1. free-standing (001) slab of monoclinic (P21/c) ZrO2 with 6 cation layers, 2×1 cell, bare, Nb–N codoped (1 Nb for Zr, 1 N for O) per 54 Å² cell, dopants in the outermost cation layer: r2SCAN on r2SCAN+rVV10 geometries (remark: not checked against measurements) solution energy of Nb taking up monoclinic NbON and giving off monoclinic ZrO2 -0.208 eV per Nb, doping-induced change in the vacuum level difference (dopant-side surface minus opposite surface) -0.29 eV